Computed values

Formula  Symmetry  Functional  Density of states N(E) averaged over approximately EF ± 0.2 eV [states/eV per atom]
monoclinic Pd7In3  C2/m  r2SCAN+SOC  0.279